Simulation summary

1. Na2Li(NH2)3 [P42/m], Li vacancy: HSE06 (remark: further charges may be stable) (-/0) charge transition level above the VBM 0.73 eV, (-/0) charge transition level below the CBM 3.26 eV